Computed values

B at the Σ5 (310)[001] symmetric tilt grain boundary in bcc W (at interstitial sites, 3.15 atoms nm⁻² of solute) was studied in r2SCAN (remark: the solute changed the boundary's structure), where its minimum B–W separation equals 2.32 Å, its Bader charge of the B solute equals -1.21 e and its increase in normal expansion over the pure, solute-free grain boundary equals 0.08 Å.